[RPBE on rescaled r²SCAN geometries] TaN (#189), interstitial He (He_i), in a 1 bar helium atmosphere, barring compound formation (remark: not checked against measurements): log10 of the solubility in He atoms per host atom (100 °C) = -75.2, log10 of the solubility in He atoms per host atom (400 °C) = -44.5, log10 of the solubility in He atoms per host atom (800 °C) = -30.3
[RPBE on rescaled r²SCAN geometries] WC (#187), interstitial He (He_i), in a 1 bar helium atmosphere, barring compound formation (remark: not checked against measurements): log10 of the solubility in He atoms per host atom (100 °C) = -84.1, log10 of the solubility in He atoms per host atom (400 °C) = -49.6, log10 of the solubility in He atoms per host atom (800 °C) = -33.6